First-principles data

Compound, Space group, measured, Functional, Formation enthalpy [eV per atom]
Zr3Ti3Sn2Si, "P-62m, No. 189", -, PBEsol, -0.68
silver gallium selenide, "Pna21, No. 33", "AgGaSe2 (I-42d): formation enthalpy -239.4 kJ/mol (298 K, EMF)", SevenNet-0 (machine-learned potential), -0.47